Computed values

Compound  System  Functional  Remark  Contribution of the assigned motion to the band [%]
α-cristobalite SiO<sub>2</sub>(101) slab bearing 4.9 single silanols (≡Si-OH) per square nanometer of surface  band of the rock of CH3 bonded to Si (the higher in wavenumber of 2 such; 2 modes per cell) at the reacting site after the step O-H* + SiMe3(NEt2) → O-SiMe2(NEt2)* + CH4, supercell cross-section 1.6 nm²  r2SCAN+rVV10  the product may have lower forms  71
Ge(100)-(2×1):H,SH (one of each per dimer, SH at the same end of every dimer in a row)  band of the rock of CH3 bonded to Si (mixed with the antisymmetric Si-C stretch of CH3 bonded to Si; bend of SH bonded to Ge; the 2nd highest in wavenumber of 3 such; 2 modes per cell) at the reacting site after the step S-H* + SiMe3(NMe2) → S-SiMe3* + HNMe2, supercell cross-section 1.3 nm²  r2SCAN+rVV10  the product may have lower forms  44
amorphous Si3N4 with 4.3 NH2 and 4.3 NH per nm²  band of the antisymmetric Hf-Cl stretch of Cl bonded to Hf (mixed with the Hf-N stretch of NH2 bonded to Hf and Si; one mode per cell) at the reacting site after the step N-H* + HfCl4 → N-HfCl3* + HCl, 1.2 nm² cell  r2SCAN+rVV10  one small patch, and a learned potential made the glass; the product may have lower forms; less sure, as it couples to atoms that were held  54
clean (0001) surface of ruthenium  band of the skeletal bend at C bonded to Ni and O (mixed with the skeletal bend at Ni bonded to three C and three Ru; 2 modes per cell) at the reacting site after the step Ni(CO)4 → Ni(CO)3* + CO*, supercell cross-section 1.0 nm²  r2SCAN+rVV10  the product may have lower forms  53